Calculated properties

crystal & system & method & remark & result \\
\hline
amorphous InGaZnO4 (cooled at 270 K/ps) & O atom (bonded to 2 Ga and 1 Zn; 3.87 Å from the defect) at an O vacancy (charge 0; the missing O was bonded to 2 In and 1 Zn; nearest metals Zn at 1.7 Å, In at 1.8 Å, In at 2.3 Å, Ga at 3.2 Å and Ga at 3.2 Å) & DFT-r2SCAN & not checked against measurements; a learned potential made the glass; with the core hole its sign may differ & initial-state O 1s binding-energy shift (relative to its element's mean in the defect-free film) 0.31 eV; initial-state O 1s binding-energy shift (relative to the same atom without the defect) -0.07 eV \\
wurtzite AlN co-doped with Zn (8.33% of cation sites) and Si (8.33% of cation sites) & (0001) film at -1% biaxial strain, one quasi-random Al40Zn4Si4N48 cell, single domain & DFT (LDA) & not checked against measurements & elastic constant C11 404 GPa; elastic constant C12 157 GPa; elastic constant C13 115 GPa; elastic constant C33 399 GPa; elastic constant C44 106 GPa \\